Simulation summary

Crystal	Space group	System	Theory	Result
(010) BGaAlP$_{3}$ surface	No. 44	d$_{slab}$ = 7.2 Å	SevenNet-l3i5+D3(BJ) (machine-learned potential)	surface energy σ 1.16 J/m2
In$_{8}$Te$_{2}$Se$_{5}$S	No. 6	nanosheet, 2-layer slab	PBE0@PBE	computed E$_{g}$ 2.13 eV